DFT results

| Compound | Symmetry | Method | Result |
|---|---|---|---|
| Rb2Cd2Te2Se | C2/m | r²SCAN+rVV10 | energy above hull (E<sub>hull</sub>) 20 meV per atom; energy of cohesion 2.66 eV per atom; crystallographic density D<sub>x</sub> 4.84 g/cm^3; formation energy per atom including spin-orbit coupling -0.939 eV per atom |
| monoclinic CaSeO<sub>3</sub> (calcium selenite) | P2<sub>1</sub>/m | r²SCAN | hole mass along the a-axis 0.66 mₑ; effective hole mass parallel to b 6.9 mₑ |
| monoclinic ordered BaPd<sub>3</sub>Sn<sub>0.5</sub>Ge<sub>0.5</sub> | C2/m | r²SCAN | Fermi-level DOS projected onto Ba 5d orbitals (per eV per Ba atom) 0.24; Fermi-level DOS projected onto Pd 4d orbitals (per eV per Pd atom) 0.24; Fermi-level DOS projected onto Sn 5s orbitals (per eV per Sn atom) 0.039; Fermi-level DOS projected onto Sn 5p orbitals (per eV per Sn atom) 0.76; Fermi-level DOS projected onto Ge 4s orbitals (per eV per Ge atom) 0.036; Fermi-level DOS projected onto Ge 4p orbitals (per eV per Ge atom) 0.71 |
| orthorhombic Al5 Pd6 | Immm | r²SCAN | imaginary dielectric function ε<sub>2</sub> (interband only) at 3 eV 6.7; imaginary dielectric function ε<sub>2</sub> (interband only) at 5 eV 5.6 |
| tetragonal Ga1 Li1 Po2 | I-42d | r²SCAN+rVV10 | formation energy -0.48 eV per atom |
| monoclinic H2 O10 P3 V1 | P2<sub>1</sub>/c | r²SCAN+U shifted to the HSE06 gap | static refractive index n(0) 1.60; optical dielectric constant 2.56; refractive index at 589 nm 1.61; optical birefringence (λ → ∞) 0.038; double refraction for 589 nm light 0.042; Abbe no. 54 |
| orthorhombic Cs1 Fe1 S2 | Immm | r²SCAN+rVV10 shifted to the HSE06 gap | theoretical blueshift of the absorption onset from the bandgap 0.26 eV; E<sub>onset</sub> (direct absorption, α = 10/μm) 2.93 eV; α<sub>direct</sub> at λ = 589 nm 0.00 per μm; maximum theoretical PV efficiency for a 0.5-micrometer-thick absorber (direct absorption only) 6.6 % |
| rhombohedral Br6 Ge1 K2 Pb1 | R3 | r²SCAN+rVV10 | formation energy -1.26 eV per atom |